## α-cristobalite SiO2(101) with 4.9 × 10¹⁴ NH2 cm⁻², etch step (*O)3Si(NH2) + HF(g) + H2O(g) → (*O)2SiF(NH2) + *OH + H2O(g) (HF breaking the Si-O back bond, with H2O as the proton's relay), in-plane cell area of 1.63 nm²
transition-state theory on r²SCAN+rVV10 results
remark: this method missed its lab check on barriers; a lower path may exist; the products lie above the transition state; the surface is metastable, as it has a lower form
log10 of the rate constant in s⁻¹ for reaction from the adsorbed state at 25 °C: -11.3
log10 of the rate constant in s⁻¹ for reaction from the adsorbed state at 250 °C: -1.5
log10 of the rate constant in s⁻¹ for reaction from the adsorbed state at 600 °C: 3.8